First-principles data

rhombohedral C3Hf2Ta2(11-20) slab (space group #160), 6.4-Å-thick slab by r²SCAN -> density of states within about 0.2 eV of the Fermi energy 0.527 states/eV per atom
Ba2ZnIn (space group I4/mmm) by r²SCAN -> mean atomic volume 36.7 Å³ per atom
orthorhombic ordered Cd0.5Hg0.5S(100) slab (space group #33), 3.6-Å-thick slab by HSE06 -> ionization potential (IP) 6.07 eV
Co3Cu, (11-20) film, about 7 Å thick ({110} on the underlying cubic axes), with Pt for the outermost Cu by r²SCAN -> density of states within about 0.2 eV of the Fermi energy 0.772 states/eV per atom, spin polarization ratio near the Fermi energy -55.78 %, maximum local spin moment 2.103 Bohr magnetons
Na5InS4 (space group P21/m), (100) surface, 13.4 Å film by r²SCAN -> ionization potential (IP) 4.36 eV
tetragonal CaN2Si(110) slab (space group #122), 3.7-Å-thick slab by HSEsol -> computed lowest direct band-gap energy E_dir 3.291 eV [expt.: bulk CaN2Si (orthorhombic, Pbca): optical gap 4.16 eV (powder, diffuse reflection spectrum)]
Ba3Ru2NiO9 (space group P-3m1) by TPSS (remark: not the ground state) -> computed HOMO-LUMO gap 0.101 eV
tetragonal La2PoTe (space group #123) by WC (remark: doubtful: it includes the strain energy of another functional's geometry) -> ΔH_mix relative to LaPo (Fm-3m) and LaTe (Fm-3m) 7.880 meV atom⁻¹
monoclinic ordered Al0.75Ga0.25Se0.5S0.5 (space group #8) by TPSSh -> computed energy band gap 2.16 eV
Cu3Au-type Cu3Pt by vdW-DF3-opt2 -> density of states within about 0.2 eV of the Fermi energy 0.462 states/eV per atom
trigonal Co7Ni2 (space group #162), neutral Co-site vacancy (next to 6 Co and 6 Ni), supercell size: 27 atoms by r²SCAN -> average outward displacement of the defect's nearest neighbors -0.010 Å, largest host-atom relaxation distance 0.014 Å
cubic AlNiRh2(110) slab (space group #225), 8.3-Å-thick slab by GGA-PBEsol -> net spin moment 0.34 μB/atom
orthorhombic CaGe2O5 (space group #55), Ga substituting for Ge (5-fold site), site fraction 1/8 by MVS -> total spin moment ms of the cell 0.998 Bohr magnetons, maximum local spin moment 0.200 Bohr magnetons
TiSiO4 (space group P-421m), (001) surface, 17.1 Å film by HSE06 -> electron affinity χ 2.58 eV
orthorhombic MgNb2S4(100) slab (space group #58), 14.3-Å-thick slab by GGA-PBEsol -> work function 4.64 eV
Ga4Ir2Sc3, slab model of the (001) surface, thickness t ≈ 14 Å (ordered-cell indices), Pb substitution at the outermost Ga sites by v2-sregTM -> work function 3.84 eV
Mg5Rh4Pd (space group P4/mmm), (110) surface, 6.6 Å film by r²SCAN -> mean nearest-neighbour (NN) spacing 2.636 Å, film thickness (nucleus to nucleus) 4.513 Å, minimum nearest-neighbour distance 2.586 Å
tetragonal CaPd12Sn3 (space group #123), Sb substituting for Sn (site 2 of 2), site fraction 1/6 by r²SCAN -> a-axis length 4.032 Å, c-axis lattice parameter 16.05 Å, avg. dopant–NN distance (12 neighbors) 2.826 Å, per-atom volume change ΔV/V0 0.097 %
Ga6Al2P3As5 (space group Pm), neutral As vacancy (site 2 of 5), 32-atom cell, from the pure elements by AM05 (remark: doubtful: it includes the strain energy of another functional's geometry) -> formation energy E_f 3.46 eV
tetragonal Co3Si (space group #140) by r²SCAN -> density of states within about 0.2 eV of the Fermi energy 0.967 states/eV per atom, spin polarization ratio near the Fermi energy -72.08 %, maximum local spin moment 1.315 Bohr magnetons
tetragonal Br2HK(100) slab (space group #140), 14.5-Å-thick slab by HISS+SOC (remark: doubtful: it includes the strain energy of another functional's geometry) -> surface energy γ 0.04 J/m²
tetragonal CoTi2 (space group #140) by r²SCAN -> a-axis length 5.840 Å, c-axis lattice parameter 5.179 Å, ρ_calc 5.816 g/cc, mean nearest-neighbour (NN) spacing 2.515 Å, minimum nearest-neighbour distance 2.515 Å
monoclinic AsSc3Te3(010) slab (space group #11), 7.9-Å-thick slab by r²SCAN -> surface energy γ 0.72 J/m²
4Hb-S2Ta, Pd substituting for Ta (site 1 of 2), site fraction 1/12 by r2SCAN-L -> density of states within about 0.4 eV of the Fermi energy 0.518 states/eV per atom
CoCu2Al4 (space group R-3m) by EAM (force field) (remark: doubtful: it relaxed to a cell whose proportions differ from the given one's by over 8%; without LO-TO splitting) -> highest phonon wavenumber at q = 0 (without LO–TO splitting) 292 cm^-1
tetragonal As2GeLa4 (space group #122), Cu substituting for Ge, site fraction 1/4 by r²SCAN -> a-axis length 9.214 Å, c-axis lattice parameter 9.357 Å, avg. dopant–NN distance (8 neighbors) 3.205 Å, per-atom volume change ΔV/V0 -0.629 %
Cr4Fe8AlGa3 (space group P-43m) by GGA-PBEsol (remark: doubtful) -> net spin moment 0.62 μB/atom
tetragonal F3Li2Rb (space group #139) by r²SCAN (remark: doubtful) -> hole effective mass mh* harmonically averaged over directions 2.304 mₑ
trigonal TaTiW (space group #156) by OFR2 -> computed energy band gap 0.00 eV
tetragonal AlSc2Y(110) slab (space group #99), 9.4-Å-thick slab by GGA-PBEsol -> surface energy γ 1.19 J/m²
tetragonal As3Ba2Pd4Zn (space group #115), Pt substituting for Pd (site 2 of 3), site fraction 1/16 by r²SCAN (remark: doubtful: the cells may differ in a second way, such as a distortion that only some of them made, so their differences needn't come from the stated change) -> avg. dopant–NN distance (4 neighbors) 2.567 Å
Sb6TeO12 (space group R-3) by r2SCAN+rVV10 (remark: doubtful: it includes the strain energy of another functional's geometry) -> E_form -1.41 eV/atom